Relaxed structures from a DFT study of S substituting for Rh at the coincidence interface of RhAl(110) with O-terminated α-quartz SiO2(0001)

They can include metastable forms and reference structures, such as a clean host or a free molecule. Learned potentials proposed many of the starting structures, and made any amorphous part.

A slab (Al61O72Rh60SSi30, net moment 0.1 μB), relaxed in r2SCAN with the first 38 atoms held:
224
Lattice="0 8.4245 0 -14.8926 0 0 0 0 36.87" pbc="T T F"
Si -5.125 2.963 15.341
Si -7.641 7.001 15.289
Si -2.621 7.114 15.312
Si -10.2 2.523 15.372
Si -0.187 2.791 15.373
Si -12.622 6.789 15.406
O -1.437 8.027 15.895
O -3.936 3.695 16.121
O -11.61 2.44 16.175
O -14.025 6.661 16.205
O -8.972 6.839 16.205
O -6.437 7.47 16.239
O -1.427 2.673 16.416
O -6.325 2.757 16.416
O -9.073 2.814 16.507
O -14.063 3.468 16.507
O -3.625 6.866 16.564
O -11.574 7.216 16.624
Al -0.347 7.653 17.193
Al -12.498 3.417 17.413
Al -9.851 7.687 17.483
Al -3.614 3.521 17.828
Al -6.742 3.625 17.899
Al -0.682 3.595 17.859
Al -6.664 7.776 17.946
Al -9.608 3.59 18.023
Al -3.731 7.873 18.018
Rh -2.101 1.332 18.122
Al -12.581 7.77 18.12
Rh -14.122 1.272 18.214
Rh -8.294 1.284 18.189
Rh -11.154 1.368 18.217
Rh -5.258 1.433 18.183
Rh -11.219 5.459 18.215
Rh -14.065 5.607 18.196
Rh -8.239 5.644 18.19
Rh -5.18 5.597 18.221
Rh -2.212 5.625 18.195
O -2.746 1.039 6.498
O -8.436 1.502 6.646
O -6.132 5.409 6.63
O -11.155 5.581 6.605
O -4.099 1.06 6.68
O -13.621 1.513 6.814
O -1.944 4.703 6.778
O -10.154 6.41 7.564
O -5.231 6.354 7.578
O -12.613 2.354 7.748
O -7.536 2.226 7.772
Si -8.526 0.998 8.181
Si -3.429 1.281 8.243
Si -6.108 5.15 8.225
Si -11.076 5.219 8.179
Si -2.046 4.266 8.332
Si -13.467 1.125 8.381
O -2.78 2.789 8.407
O -10.401 3.882 8.716
O -7.963 8.017 8.658
O -12.765 8.186 8.821
O -2.747 8.324 8.807
O -5.371 3.911 8.887
O -9.788 1.352 9.118
O -0.626 3.976 9.097
O -2.643 5.588 9.108
O -4.756 1.388 9.217
O -7.347 5.527 9.181
O -12.264 5.625 9.189
O -14.659 1.448 9.412
Si -10.3 2.715 9.815
Si -7.879 6.906 9.822
Si -2.875 7.044 9.806
Si -12.751 6.987 9.907
Si -5.294 2.706 9.957
Si -0.334 2.79 10.139
O -11.738 2.402 10.496
O -9.327 6.582 10.475
O -14.214 6.783 10.521
O -4.344 6.969 10.495
O -6.757 2.417 10.595
O -1.68 2.393 10.93
O -9.271 3.176 10.968
O -1.808 7.323 11.012
O -6.887 7.451 10.974
O -4.26 3.158 11.123
O -11.75 7.338 11.13
O -14.118 3.273 11.21
Si -5.421 7.316 11.644
Si -12.656 2.884 11.743
Si -7.829 2.985 11.664
Si -10.259 7.104 11.69
Si -0.361 7.159 11.69
Si -2.862 2.93 11.887
O -9.689 0.086 12.223
O -7.354 4.411 12.237
O -5.078 0.29 12.392
O -12.023 4.199 12.416
O -14.749 0.049 12.514
O -2.445 4.346 12.542
O -12.724 1.697 12.839
O -0.384 5.97 12.781
O -5.462 6.131 12.751
O -7.979 1.952 12.901
O -10.267 6.045 12.926
O -3.005 1.81 13.031
Si -8.834 0.705 13.44
Si -6.399 4.995 13.405
Si -13.699 0.651 13.589
Si -4.081 0.746 13.585
Si -11.129 4.848 13.581
Si -1.36 4.96 13.558
O -5.506 3.806 14.017
O -0.426 3.776 14.144
O -3.325 7.839 14.069
O -7.843 8.046 14.074
O -10.203 3.737 14.288
O -12.768 7.931 14.273
O -9.879 1.15 14.603
O -7.311 5.574 14.605
O -12.12 5.423 14.739
O -14.468 1.421 14.796
O -4.811 1.446 14.836
O -2.077 5.683 14.799
Al -0.716 1.442 20.144
Al -6.708 1.459 20.127
Al -3.682 1.471 20.078
Rh -2.195 3.542 20.119
Rh -14.127 3.567 20.142
Al -6.683 5.682 20.121
Al -3.687 5.668 20.148
Al -0.727 5.675 20.115
Al -9.662 1.449 20.167
Al -12.64 1.462 20.168
Rh -11.146 3.546 20.186
Rh -8.15 3.574 20.153
Rh -5.181 3.569 20.153
Al -12.634 5.651 20.191
Al -9.669 5.678 20.159
Rh -14.134 7.746 20.199
Rh -11.122 7.768 20.186
Rh -8.165 7.779 20.182
Rh -5.184 7.797 20.158
Rh -2.217 7.8 20.174
Rh -5.182 1.466 22.244
Al -12.638 3.565 22.232
Al -9.664 3.57 22.222
Al -6.66 3.574 22.215
Al -3.691 3.567 22.204
Al -0.71 3.568 22.204
Al -12.635 7.775 22.228
Al -9.643 7.78 22.244
Al -6.683 7.786 22.213
Al -3.684 7.791 22.213
Al -0.726 7.777 22.238
Rh -14.122 1.457 22.274
Rh -11.145 1.462 22.285
Rh -8.166 1.482 22.263
Rh -2.207 1.48 22.263
Rh -14.129 5.674 22.282
Rh -11.143 5.677 22.282
Rh -8.161 5.672 22.264
Rh -5.183 5.691 22.254
Rh -2.204 5.669 22.256
Al -6.67 1.474 24.337
Al -3.7 1.477 24.342
Rh -8.166 3.58 24.333
Rh -5.186 3.581 24.326
Rh -2.204 3.58 24.344
Al -6.676 5.685 24.342
Al -3.695 5.68 24.347
Rh -8.16 7.794 24.337
Rh -5.185 7.792 24.341
Al -12.634 1.468 24.365
Al -9.651 1.472 24.357
Al -0.718 1.471 24.354
Rh -14.118 3.587 24.357
Rh -11.144 3.579 24.359
Al -12.634 5.681 24.374
Al -9.651 5.683 24.36
Al -0.717 5.679 24.368
Rh -14.123 7.775 24.369
Rh -11.144 7.789 24.359
Rh -2.209 7.791 24.355
Rh -14.122 1.47 26.423
Rh -11.135 1.474 26.419
Rh -8.16 1.473 26.405
Rh -5.192 1.503 26.409
Rh -2.209 1.5 26.419
Rh -11.138 5.685 26.427
Rh -8.161 5.688 26.407
Rh -5.196 5.657 26.408
Rh -2.206 5.661 26.423
Al -12.629 3.574 26.501
Al -9.638 3.581 26.476
Al -6.704 3.579 26.451
Al -3.709 3.583 26.47
Al -0.694 3.575 26.482
Rh -14.119 5.682 26.477
Al -12.625 7.792 26.5
Al -9.642 7.789 26.474
Al -6.678 7.793 26.463
Al -3.713 7.79 26.459
Al -0.718 7.792 26.493
Rh -5.218 7.79 28.445
Rh -2.234 7.781 28.443
Rh -14.126 3.587 28.522
Rh -11.106 3.594 28.466
Rh -8.14 3.582 28.472
Rh -5.208 3.583 28.531
Rh -2.237 3.595 28.529
Rh -14.114 7.778 28.511
Rh -11.107 7.777 28.468
Rh -8.149 7.79 28.465
Al -3.739 1.397 28.56
Al -12.505 1.476 28.583
Al -9.606 1.472 28.621
Al -0.83 1.467 28.599
Al -12.618 5.683 28.639
Al -9.615 5.687 28.638
Al -0.713 5.694 28.649
Al -3.733 5.762 28.559
Al -6.683 1.463 28.66
Al -6.688 5.697 28.664
S -14.102 1.406 30.211
Al -3.73 3.587 30.366

A slab (Al61O72Rh61Si30, net moment 1.9 μB), relaxed in r2SCAN with the first 38 atoms held:
224
Lattice="0 8.4245 0 -14.8926 0 0 0 0 36.87" pbc="T T F"
Si -5.125 2.963 15.341
Si -7.641 7.001 15.289
Si -2.621 7.114 15.312
Si -10.2 2.523 15.372
Si -0.187 2.791 15.373
Si -12.622 6.789 15.406
O -1.437 8.027 15.895
O -3.936 3.695 16.121
O -11.61 2.44 16.175
O -14.025 6.661 16.205
O -8.972 6.839 16.205
O -6.437 7.47 16.239
O -1.427 2.673 16.416
O -6.325 2.757 16.416
O -9.073 2.814 16.507
O -14.063 3.468 16.507
O -3.625 6.866 16.564
O -11.574 7.216 16.624
Al -0.347 7.653 17.193
Al -12.498 3.417 17.413
Al -9.851 7.687 17.483
Al -3.614 3.521 17.828
Al -6.742 3.625 17.899
Al -0.682 3.595 17.859
Al -6.664 7.776 17.946
Al -9.608 3.59 18.023
Al -3.731 7.873 18.018
Rh -2.101 1.332 18.122
Al -12.581 7.77 18.12
Rh -14.122 1.272 18.214
Rh -8.294 1.284 18.189
Rh -11.154 1.368 18.217
Rh -5.258 1.433 18.183
Rh -11.219 5.459 18.215
Rh -14.065 5.607 18.196
Rh -8.239 5.644 18.19
Rh -5.18 5.597 18.221
Rh -2.212 5.625 18.195
O -2.749 1.036 6.5
O -8.44 1.499 6.645
O -6.137 5.408 6.628
O -11.155 5.582 6.606
O -4.102 1.054 6.682
O -13.624 1.512 6.815
O -1.945 4.701 6.778
O -10.155 6.41 7.567
O -5.234 6.353 7.574
O -12.614 2.352 7.748
O -7.538 2.223 7.769
Si -8.527 0.997 8.18
Si -3.43 1.278 8.244
Si -6.11 5.149 8.223
Si -11.076 5.218 8.18
Si -2.045 4.263 8.331
Si -13.468 1.123 8.381
O -2.78 2.786 8.406
O -10.401 3.88 8.715
O -7.963 8.015 8.657
O -12.766 8.183 8.819
O -2.747 8.321 8.808
O -5.372 3.909 8.883
O -9.788 1.351 9.119
O -0.625 3.973 9.095
O -2.642 5.585 9.11
O -4.756 1.387 9.219
O -7.347 5.526 9.182
O -12.265 5.623 9.189
O -14.658 1.445 9.415
Si -10.301 2.715 9.815
Si -7.879 6.905 9.821
Si -2.874 7.041 9.807
Si -12.751 6.986 9.906
Si -5.294 2.706 9.957
Si -0.334 2.789 10.14
O -11.739 2.402 10.496
O -9.327 6.581 10.476
O -14.214 6.782 10.521
O -4.344 6.965 10.496
O -6.758 2.419 10.594
O -1.681 2.393 10.929
O -9.271 3.176 10.968
O -1.808 7.322 11.014
O -6.887 7.451 10.973
O -4.26 3.161 11.121
O -11.75 7.338 11.129
O -14.118 3.273 11.21
Si -5.421 7.315 11.644
Si -12.656 2.884 11.743
Si -7.829 2.985 11.664
Si -10.259 7.103 11.69
Si -0.36 7.159 11.69
Si -2.863 2.931 11.886
O -9.689 0.086 12.223
O -7.355 4.411 12.238
O -5.077 0.289 12.391
O -12.023 4.199 12.416
O -14.749 0.049 12.514
O -2.445 4.347 12.542
O -12.723 1.697 12.84
O -0.383 5.97 12.783
O -5.463 6.131 12.751
O -7.978 1.951 12.9
O -10.268 6.045 12.926
O -3.006 1.811 13.031
Si -8.834 0.704 13.44
Si -6.4 4.995 13.406
Si -13.698 0.651 13.589
Si -4.081 0.746 13.585
Si -11.13 4.847 13.581
Si -1.36 4.96 13.558
O -5.506 3.806 14.017
O -0.426 3.776 14.144
O -3.324 7.839 14.069
O -7.843 8.046 14.074
O -10.204 3.737 14.289
O -12.767 7.931 14.273
O -9.878 1.15 14.602
O -7.311 5.573 14.606
O -12.121 5.423 14.739
O -14.468 1.421 14.796
O -4.812 1.446 14.835
O -2.077 5.683 14.799
Al -0.717 1.443 20.143
Al -6.708 1.459 20.128
Al -3.683 1.471 20.079
Rh -2.197 3.543 20.119
Rh -14.127 3.568 20.137
Al -6.683 5.683 20.122
Al -3.689 5.668 20.149
Al -0.727 5.674 20.115
Al -9.661 1.449 20.168
Al -12.639 1.463 20.167
Rh -11.144 3.546 20.186
Rh -8.15 3.575 20.155
Rh -5.183 3.57 20.155
Al -12.633 5.651 20.19
Al -9.667 5.678 20.159
Rh -14.135 7.745 20.194
Rh -11.121 7.768 20.186
Rh -8.164 7.779 20.183
Rh -5.185 7.797 20.16
Rh -2.219 7.8 20.174
Rh -5.182 1.467 22.246
Al -12.638 3.563 22.229
Al -9.664 3.57 22.224
Al -6.661 3.575 22.22
Al -3.692 3.567 22.206
Al -0.71 3.567 22.202
Al -12.635 7.777 22.226
Al -9.643 7.78 22.246
Al -6.683 7.786 22.218
Al -3.685 7.791 22.215
Al -0.726 7.778 22.236
Rh -14.123 1.457 22.264
Rh -11.145 1.461 22.285
Rh -8.166 1.482 22.264
Rh -2.208 1.48 22.263
Rh -14.129 5.674 22.275
Rh -11.142 5.677 22.28
Rh -8.161 5.673 22.267
Rh -5.183 5.691 22.256
Rh -2.205 5.669 22.255
Al -6.671 1.474 24.339
Al -3.7 1.476 24.345
Rh -14.118 3.58 24.343
Rh -8.168 3.58 24.338
Rh -5.185 3.581 24.331
Rh -2.206 3.579 24.344
Al -6.676 5.685 24.346
Rh -8.161 7.794 24.343
Rh -5.185 7.792 24.345
Al -12.637 1.468 24.366
Al -9.653 1.472 24.359
Al -0.715 1.472 24.355
Rh -11.144 3.578 24.358
Al -12.634 5.682 24.364
Al -9.652 5.683 24.363
Al -3.695 5.68 24.35
Al -0.717 5.68 24.359
Rh -14.123 7.783 24.355
Rh -11.144 7.789 24.358
Rh -2.21 7.792 24.355
Rh -14.12 1.473 26.415
Rh -11.139 1.473 26.423
Rh -8.161 1.472 26.406
Rh -5.192 1.502 26.41
Rh -2.206 1.501 26.424
Rh -14.119 5.684 26.428
Rh -11.143 5.685 26.423
Rh -8.162 5.687 26.411
Rh -5.194 5.657 26.411
Rh -2.202 5.661 26.423
Al -12.637 3.58 26.503
Al -9.646 3.581 26.485
Al -6.705 3.579 26.453
Al -3.702 3.582 26.479
Al -0.686 3.58 26.485
Al -12.634 7.788 26.503
Al -9.65 7.789 26.482
Al -6.677 7.792 26.467
Al -3.706 7.788 26.466
Al -0.708 7.788 26.495
Rh -5.215 7.789 28.449
Rh -14.127 3.596 28.513
Rh -11.111 3.598 28.478
Rh -8.14 3.578 28.476
Rh -5.212 3.58 28.532
Rh -2.239 3.602 28.546
Rh -14.117 7.773 28.503
Rh -11.11 7.769 28.479
Rh -8.149 7.789 28.469
Rh -2.23 7.773 28.455
Al -3.734 1.396 28.556
Al -12.517 1.471 28.598
Al -9.614 1.471 28.618
Al -0.82 1.461 28.604
Al -12.646 5.684 28.623
Al -9.627 5.685 28.634
Al -0.685 5.694 28.633
Al -3.723 5.758 28.559
Al -6.684 1.46 28.655
Al -6.688 5.696 28.659
Rh -14.113 1.477 30.265
Al -3.746 3.577 30.373

A slab (Al61O72Rh60SSi30, net moment 0.1 μB), relaxed in r2SCAN with the first 38 atoms held:
224
Lattice="0 8.4245 0 -14.8926 0 0 0 0 36.87" pbc="T T F"
Si -5.125 2.963 15.341
Si -7.641 7.001 15.289
Si -2.621 7.114 15.312
Si -10.2 2.523 15.372
Si -0.187 2.791 15.373
Si -12.622 6.789 15.406
O -1.437 8.027 15.895
O -3.936 3.695 16.121
O -11.61 2.44 16.175
O -14.025 6.661 16.205
O -8.972 6.839 16.205
O -6.437 7.47 16.239
O -1.427 2.673 16.416
O -6.325 2.757 16.416
O -9.073 2.814 16.507
O -14.063 3.468 16.507
O -3.625 6.866 16.564
O -11.574 7.216 16.624
Al -0.347 7.653 17.193
Al -12.498 3.417 17.413
Al -9.851 7.687 17.483
Al -3.614 3.521 17.828
Al -6.742 3.625 17.899
Al -0.682 3.595 17.859
Al -6.664 7.776 17.946
Al -9.608 3.59 18.023
Al -3.731 7.873 18.018
Rh -2.101 1.332 18.122
Al -12.581 7.77 18.12
Rh -14.122 1.272 18.214
Rh -8.294 1.284 18.189
Rh -11.154 1.368 18.217
Rh -5.258 1.433 18.183
Rh -11.219 5.459 18.215
Rh -14.065 5.607 18.196
Rh -8.239 5.644 18.19
Rh -5.18 5.597 18.221
Rh -2.212 5.625 18.195
O -2.749 1.036 6.498
O -8.439 1.5 6.645
O -6.134 5.409 6.628
O -11.153 5.582 6.606
O -4.101 1.056 6.682
O -13.623 1.514 6.816
O -1.944 4.703 6.779
O -10.153 6.41 7.567
O -5.232 6.354 7.576
O -12.613 2.353 7.749
O -7.538 2.225 7.77
Si -8.527 0.997 8.18
Si -3.429 1.279 8.244
Si -6.109 5.15 8.224
Si -11.075 5.219 8.18
Si -2.045 4.264 8.332
Si -13.467 1.124 8.382
O -2.779 2.787 8.406
O -10.401 3.881 8.716
O -7.963 8.016 8.658
O -12.765 8.185 8.82
O -2.747 8.322 8.808
O -5.371 3.91 8.884
O -9.789 1.351 9.119
O -0.624 3.973 9.096
O -2.641 5.586 9.11
O -4.755 1.388 9.22
O -7.346 5.526 9.182
O -12.264 5.624 9.189
O -14.658 1.446 9.415
Si -10.3 2.715 9.815
Si -7.878 6.906 9.822
Si -2.874 7.042 9.807
Si -12.75 6.986 9.907
Si -5.294 2.707 9.957
Si -0.334 2.789 10.14
O -11.739 2.402 10.496
O -9.327 6.581 10.476
O -14.213 6.782 10.521
O -4.344 6.966 10.496
O -6.757 2.419 10.594
O -1.681 2.393 10.929
O -9.271 3.175 10.969
O -1.808 7.322 11.014
O -6.887 7.452 10.974
O -4.26 3.161 11.122
O -11.749 7.338 11.129
O -14.118 3.273 11.211
Si -5.421 7.315 11.644
Si -12.656 2.884 11.743
Si -7.829 2.985 11.665
Si -10.259 7.104 11.69
Si -0.36 7.159 11.69
Si -2.863 2.931 11.886
O -9.689 0.086 12.223
O -7.355 4.411 12.238
O -5.077 0.289 12.391
O -12.022 4.199 12.415
O -14.748 0.05 12.514
O -2.445 4.347 12.542
O -12.723 1.697 12.84
O -0.383 5.97 12.783
O -5.463 6.132 12.751
O -7.978 1.952 12.901
O -10.267 6.045 12.926
O -3.006 1.811 13.031
Si -8.834 0.705 13.44
Si -6.4 4.995 13.406
Si -13.698 0.651 13.589
Si -4.081 0.746 13.585
Si -11.129 4.848 13.581
Si -1.36 4.96 13.559
O -5.506 3.806 14.016
O -0.426 3.776 14.144
O -3.324 7.839 14.069
O -7.843 8.046 14.074
O -10.203 3.737 14.289
O -12.767 7.931 14.273
O -9.878 1.15 14.602
O -7.311 5.573 14.606
O -12.121 5.423 14.739
O -14.468 1.421 14.796
O -4.812 1.446 14.835
O -2.077 5.683 14.8
Al -0.719 1.441 20.143
Al -6.707 1.459 20.13
Al -3.684 1.47 20.08
Rh -2.198 3.539 20.12
Rh -14.128 3.568 20.137
Al -6.683 5.682 20.123
Al -3.689 5.667 20.149
Al -0.728 5.673 20.114
Al -9.659 1.45 20.168
Al -12.639 1.462 20.167
Rh -11.144 3.546 20.184
Rh -8.148 3.574 20.155
Rh -5.184 3.57 20.157
Al -12.634 5.651 20.189
Al -9.665 5.678 20.159
Rh -14.136 7.744 20.193
Rh -11.12 7.768 20.184
Rh -8.161 7.78 20.184
Rh -5.185 7.796 20.16
Rh -2.221 7.799 20.176
Rh -5.182 1.466 22.249
Al -12.639 3.563 22.226
Al -9.661 3.571 22.221
Al -6.66 3.574 22.223
Al -3.694 3.565 22.206
Al -0.712 3.565 22.201
Al -12.635 7.777 22.222
Al -9.64 7.781 22.243
Al -6.681 7.788 22.222
Al -3.687 7.79 22.216
Al -0.728 7.776 22.234
Rh -14.125 1.456 22.261
Rh -11.143 1.463 22.281
Rh -8.164 1.483 22.268
Rh -2.209 1.477 22.269
Rh -14.13 5.674 22.277
Rh -11.142 5.678 22.275
Rh -8.158 5.674 22.268
Rh -5.184 5.692 22.258
Rh -2.206 5.663 22.253
Rh -14.122 3.574 24.342
Rh -11.143 3.581 24.348
Rh -8.167 3.581 24.34
Rh -5.182 3.578 24.332
Rh -2.208 3.574 24.345
Rh -11.143 7.791 24.348
Rh -8.161 7.797 24.345
Al -12.633 1.47 24.358
Al -9.652 1.474 24.362
Al -6.666 1.476 24.352
Al -3.698 1.473 24.357
Al -0.725 1.469 24.36
Al -12.633 5.683 24.358
Al -9.652 5.685 24.356
Al -6.674 5.686 24.35
Al -3.696 5.678 24.354
Al -0.721 5.677 24.36
Rh -14.124 7.791 24.352
Rh -5.182 7.796 24.351
Rh -2.21 7.778 24.354
Rh -14.117 1.476 26.415
Rh -11.141 1.477 26.416
Rh -8.161 1.477 26.415
Rh -5.185 1.502 26.426
Rh -2.209 1.488 26.448
Rh -14.115 5.687 26.416
Rh -11.141 5.688 26.416
Rh -8.17 5.693 26.407
Rh -5.194 5.663 26.409
Rh -2.203 5.653 26.433
Al -12.625 3.582 26.479
Al -9.654 3.581 26.48
Al -6.704 3.583 26.453
Al -3.696 3.576 26.49
Al -0.702 3.575 26.473
Al -12.623 7.793 26.48
Al -9.655 7.797 26.48
Al -6.678 7.796 26.468
Al -3.7 7.79 26.477
Al -0.716 7.791 26.476
Rh -5.215 7.793 28.444
Rh -14.111 3.586 28.466
Rh -11.136 3.586 28.475
Rh -8.167 3.591 28.467
Rh -5.21 3.599 28.514
Rh -2.201 3.654 28.542
Rh -14.111 7.804 28.468
Rh -11.138 7.797 28.475
Rh -8.162 7.803 28.469
Rh -2.191 7.759 28.46
Al -3.722 1.404 28.636
Al -12.611 1.479 28.626
Al -9.647 1.476 28.63
Al -0.693 1.465 28.608
Al -12.617 5.695 28.631
Al -9.652 5.7 28.63
Al -6.7 5.709 28.629
Al -3.724 5.748 28.591
Al -0.684 5.706 28.623
Al -6.679 1.476 28.654
S -2.287 2.03 30.54
Al -3.942 3.566 30.477

A slab (Al61O72Rh61Si30, net moment 1.9 μB), relaxed in r2SCAN with the first 38 atoms held:
224
Lattice="0 8.4245 0 -14.8926 0 0 0 0 36.87" pbc="T T F"
Si -5.125 2.963 15.341
Si -7.641 7.001 15.289
Si -2.621 7.114 15.312
Si -10.2 2.523 15.372
Si -0.187 2.791 15.373
Si -12.622 6.789 15.406
O -1.437 8.027 15.895
O -3.936 3.695 16.121
O -11.61 2.44 16.175
O -14.025 6.661 16.205
O -8.972 6.839 16.205
O -6.437 7.47 16.239
O -1.427 2.673 16.416
O -6.325 2.757 16.416
O -9.073 2.814 16.507
O -14.063 3.468 16.507
O -3.625 6.866 16.564
O -11.574 7.216 16.624
Al -0.347 7.653 17.193
Al -12.498 3.417 17.413
Al -9.851 7.687 17.483
Al -3.614 3.521 17.828
Al -6.742 3.625 17.899
Al -0.682 3.595 17.859
Al -6.664 7.776 17.946
Al -9.608 3.59 18.023
Al -3.731 7.873 18.018
Rh -2.101 1.332 18.122
Al -12.581 7.77 18.12
Rh -14.122 1.272 18.214
Rh -8.294 1.284 18.189
Rh -11.154 1.368 18.217
Rh -5.258 1.433 18.183
Rh -11.219 5.459 18.215
Rh -14.065 5.607 18.196
Rh -8.239 5.644 18.19
Rh -5.18 5.597 18.221
Rh -2.212 5.625 18.195
O -2.751 1.035 6.499
O -8.441 1.496 6.644
O -6.126 5.418 6.632
O -11.154 5.584 6.607
O -4.104 1.054 6.682
O -13.622 1.51 6.815
O -1.947 4.696 6.777
O -10.153 6.41 7.568
O -5.228 6.36 7.587
O -12.612 2.351 7.748
O -7.537 2.221 7.767
Si -8.527 0.995 8.179
Si -3.43 1.277 8.244
Si -11.074 5.219 8.18
Si -6.106 5.152 8.226
Si -2.046 4.262 8.331
Si -13.466 1.122 8.382
O -2.78 2.785 8.405
O -10.4 3.88 8.714
O -7.964 8.014 8.658
O -12.764 8.184 8.821
O -2.747 8.319 8.807
O -5.371 3.908 8.882
O -9.788 1.351 9.118
O -0.624 3.972 9.094
O -2.64 5.584 9.111
O -4.755 1.386 9.221
O -7.346 5.525 9.183
O -12.263 5.623 9.191
O -14.657 1.445 9.415
Si -10.3 2.715 9.815
Si -7.878 6.905 9.822
Si -2.874 7.04 9.807
Si -12.75 6.985 9.908
Si -5.293 2.706 9.957
Si -0.333 2.789 10.139
O -11.737 2.402 10.496
O -9.326 6.58 10.477
O -14.213 6.781 10.521
O -4.343 6.964 10.497
O -6.756 2.419 10.595
O -1.68 2.393 10.929
O -9.27 3.176 10.967
O -1.807 7.322 11.013
O -6.886 7.451 10.974
O -4.259 3.162 11.121
O -11.749 7.337 11.13
O -14.117 3.273 11.21
Si -5.421 7.315 11.644
Si -12.655 2.884 11.743
Si -7.828 2.985 11.664
Si -10.258 7.103 11.691
Si -0.36 7.159 11.69
Si -2.862 2.931 11.886
O -9.689 0.086 12.223
O -7.355 4.411 12.238
O -5.077 0.289 12.391
O -12.022 4.199 12.415
O -14.748 0.05 12.514
O -2.444 4.347 12.541
O -12.723 1.698 12.84
O -0.383 5.971 12.783
O -5.463 6.132 12.752
O -7.978 1.952 12.901
O -10.267 6.045 12.928
O -3.006 1.811 13.03
Si -8.833 0.705 13.44
Si -6.4 4.995 13.406
Si -13.698 0.652 13.589
Si -4.081 0.746 13.584
Si -11.129 4.848 13.582
Si -1.36 4.96 13.559
O -5.506 3.806 14.016
O -0.426 3.776 14.145
O -3.324 7.84 14.069
O -7.843 8.046 14.074
O -10.203 3.737 14.289
O -12.767 7.931 14.273
O -9.878 1.15 14.602
O -7.311 5.573 14.606
O -12.121 5.423 14.739
O -14.468 1.421 14.796
O -4.811 1.446 14.835
O -2.078 5.683 14.8
Al -0.718 1.441 20.143
Al -6.707 1.459 20.129
Al -3.683 1.47 20.08
Rh -2.198 3.54 20.119
Rh -14.128 3.568 20.136
Al -6.683 5.682 20.123
Al -3.689 5.667 20.149
Al -0.728 5.674 20.114
Al -9.66 1.449 20.168
Al -12.639 1.462 20.167
Rh -11.143 3.546 20.185
Rh -8.148 3.574 20.156
Rh -5.184 3.569 20.156
Al -12.633 5.651 20.19
Al -9.666 5.678 20.16
Rh -14.135 7.744 20.194
Rh -11.12 7.767 20.185
Rh -8.162 7.779 20.184
Rh -5.185 7.796 20.16
Rh -2.22 7.8 20.173
Rh -5.182 1.466 22.248
Al -12.638 3.562 22.226
Al -9.661 3.57 22.223
Al -6.659 3.573 22.224
Al -3.694 3.566 22.207
Al -0.712 3.566 22.201
Rh -2.206 5.667 22.249
Al -12.636 7.776 22.224
Al -9.641 7.779 22.245
Al -6.682 7.786 22.221
Al -3.686 7.789 22.216
Al -0.729 7.777 22.235
Rh -14.124 1.457 22.26
Rh -11.144 1.461 22.282
Rh -8.165 1.481 22.266
Rh -2.209 1.478 22.265
Rh -14.13 5.673 22.278
Rh -11.142 5.677 22.278
Rh -8.158 5.672 22.268
Rh -5.184 5.689 22.258
Al -6.67 1.472 24.346
Rh -14.119 3.572 24.34
Rh -11.143 3.579 24.35
Rh -8.167 3.578 24.341
Rh -5.183 3.575 24.338
Rh -2.207 3.583 24.339
Rh -8.162 7.794 24.345
Rh -5.185 7.792 24.346
Rh -2.21 7.78 24.35
Al -12.633 1.467 24.36
Al -9.653 1.472 24.36
Al -3.697 1.472 24.352
Al -0.723 1.47 24.354
Al -12.635 5.683 24.362
Al -9.651 5.682 24.359
Al -6.673 5.683 24.353
Al -3.695 5.679 24.352
Al -0.721 5.679 24.36
Rh -14.125 7.792 24.355
Rh -11.144 7.788 24.352
Rh -14.121 1.473 26.422
Rh -11.14 1.475 26.415
Rh -8.163 1.472 26.412
Rh -5.192 1.491 26.42
Rh -2.206 1.488 26.413
Rh -14.118 5.688 26.419
Rh -11.14 5.685 26.418
Rh -8.167 5.686 26.412
Rh -5.189 5.66 26.41
Rh -2.205 5.668 26.427
Al -12.627 3.581 26.482
Al -9.652 3.578 26.48
Al -6.698 3.579 26.463
Al -3.692 3.578 26.494
Al -0.698 3.579 26.468
Al -12.628 7.79 26.487
Al -9.654 7.791 26.479
Al -6.68 7.786 26.471
Al -3.696 7.784 26.479
Al -0.724 7.79 26.501
Rh -5.222 7.755 28.448
Rh -14.105 3.604 28.473
Rh -11.131 3.581 28.473
Rh -8.162 3.579 28.472
Rh -5.203 3.596 28.532
Rh -2.18 3.624 28.517
Rh -14.102 7.789 28.482
Rh -11.132 7.794 28.474
Rh -8.169 7.792 28.47
Rh -2.217 7.754 28.491
Al -3.769 1.379 28.553
Al -12.609 1.477 28.62
Al -9.645 1.472 28.63
Al -6.692 1.469 28.644
Al -0.65 1.486 28.617
Al -12.612 5.694 28.631
Al -9.651 5.688 28.631
Al -6.699 5.684 28.647
Al -3.697 5.712 28.602
Al -0.715 5.707 28.637
Rh -2.271 1.441 30.377
Al -3.704 3.318 30.405
